First-principles data

r²SCAN+rVV10 run on (101) face of alpha-cristobalite SiO2 carrying 4.9 hydroxyls per square nanometre as single silanols, surface O atom (bonded to Si, and to Ta of the adsorbate; 0.1 Å above the adsorbate-free surface's top heavy atom) beside reacted Ta(NtBu)(NMe2)3 (turned into C10H29N4Ta (with H2 from the slab, on O)), adsorbate coverage of 0.61 per nm² (remark: other products may be lower) finished: interatomic distance between bonded O and Si atoms = 1.60 Å, distance from surface O to the bonded Ta atom of the adsorbate = 1.96 Å
r2SCAN run on amorphous In-Ga-Zn-O (In:Ga:Zn = 3:1:2), In atom (bonded to 5 O; to 6 O without the defect; 2.58 Å from the defect) at an O vacancy (charge +2; the missing O was bonded to 1 In and 2 Zn; nearest metals Zn at 2.2 Å, In at 2.6 Å, Zn at 2.9 Å, Zn at 3.2 Å and In at 3.2 Å) (remark: such values missed their lab check, which had only other elements; a learned potential made the glass; the sign means little, as η is near 1) finished: ¹¹⁵In quadrupolar coupling constant C_Q = 245 MHz, ηQ = 0.93
RPBE on rescaled rev-vdW-DF2 geometries run on Mo in place of one Ni atom 0.1 Å below the Ni/Si-terminated NiSi(010) surface, axes b < a < c (remark: the same calculation in rev-vdW-DF2 missed its lab check on pure metals) finished: ΔE for host + Mo(s) → host with Mo replacing one Ni + Ni(s, ferromagnetic) = 1.29 eV, E_segr from a like site at 5.0 Å depth to this site (negative if exothermic) = -0.26 eV
ωB97M-V/SMD//B3LYP-D4 run on the first intermediate in the aqueous cleavage of the Si-O bond of Si(OH)2F-OSiH3 (a cluster model of SiO2) by HF, 3 further explicit waters, etchant at 1 mol/L, associative path; at this point: adduct finished: Wiberg bond index of the Si–O bond to the leaving group = 0.68, partial charge on the central Si from IAO population analysis = 1.95 e, net atomic charge of the leaving O from IAO population analysis = -1.02 e
HSE06 run on O vacancy with added 2 F near the interface of Al2O3 on Al0.25Ga0.75N(0001), interface 2 between Al0.25Ga0.75N (N face, (000-1)) and amorphous Al2O3, 1.1 Å into the Al2O3 (remark: one site in one model; a nearby site is lower; a lower state of another sort isn't counted; a lower structure may be missing; not checked against measurements) finished: binding energy (positive if bound) relative to 2 separate atoms of interstitial F 5.2 Å into the amorphous Al2O3 (Fermi level at the VBM of Al0.25Ga0.75N) = 3.47 eV
HSE06 on r²SCAN geometries run on low-density a-InGaZnO4 (ρ = 4.75 g/cm³), Zn atom (bonded to 3 O; 3.90 Å from the defect) at an O vacancy holding one H (charge -1; as H on metal; the missing O was bonded to 2 In and 1 Ga; nearest metals Ga at 1.8 Å, In at 2.2 Å, Zn at 2.7 Å, Ga at 3.0 Å and In at 3.2 Å) (remark: such values missed their lab check; a learned potential made the glass; it may ionize in a larger cell; metals trap two of the electrons, and in HSE06 such forms are almost never as stable as charge +1) finished: QCC C_Q for Zn-67 = 50.1 MHz
DD-PBE0 on r²SCAN+rVV10 geometries run on perovskite PbTiO3, (001) film at 0% biaxial strain, space group Amm2 (remark: not checked against measurements) finished: calculated E_gap = 2.95 eV
B2GP-PLYP-D3(BJ)//ωB97X-D3(BJ) run on gas-phase dissociation InMe2(dmp) → InMe(dmp) + CH3, dmp: 3-dimethylaminopropyl (remark: not checked against measurements) finished: BDE(0 K) = 2.76 eV